{"compound": "Hf on Si's site near the interface of monoclinic HfO2(001) on amorphous SiO2", "system": "layer: amorphous SiO2, distance from interface 2: 1.6 Å, bonded atoms: 4 O", "method": "HSE06", "remark": "one site in one model; one charge is only metastable; includes a wider rearrangement of the stack; its depth differs with its charge; this method missed its lab check; includes rebonding", "ΔQ = (Σ mi ΔR_i²)^½ between charge states +1 and 0 [amu^½ Å]": 26.2}
{"compound": "beta-Si3N4", "system": "nearest-neighbor V_N–H_i pair, N sublattice position coordinated by 3 Si atoms, mean separation 1.74 Å, total spin magnetization 0 μB (charge state -2), 1 μB (charge state -3)", "method": "HSE06", "ΔQ in the one-dimensional configuration coordinate diagram (-2/-3) [amu^½ Å]": 1.86, "maximum atomic displacement between charge states -2 and -3 [Å]": 0.17}